First-principles data

first intermediate along the aqueous pathway for HF cleavage of the In-O bond of In(OH)2(H2O)-OIn(OH)2(H2O) with H3O⁺ present (In2O3 cluster), 3 further explicit waters, etchant at 1 mol/L, its parts already together, a path on which the metal first binds the new group; at this point: with the bond whole and a new group other than water on the metal; B3LYP-D4/C-PCM (remark: a structure keeps a stray imaginary mode); In–O distance to the leaving group 2.150 Å; new In–F bond length 2.063 Å; angle θ between the newly formed bond and the bond to the leaving group (LG) 168 degrees
reaction CpIn(g) + CH3CH2OH(g) → In(CH3CH2O)(g) + C5H6(g); ωB97X-D3(BJ); d(In–O) of the new bond in the first product 2.02 Å; Mayer bond order of the new In-O bond in the first product 0.85; net atomic charge of In in the first product by Hirshfeld partitioning 0.34 e; d(H–C) of the new bond in the second product 1.11 Å; Mayer bond index for the H-C bond formed in the second product 0.92